formula & functional & computed band gap volume deformation potential [eV] & dE_g/dP [meV per GPa] & computed volume deformation potential of the minimum direct band gap [eV] \\
\hline
pyrite-type FeSe$_2$ & r²SCAN & 2.38 & -19.2 & 2.23 \\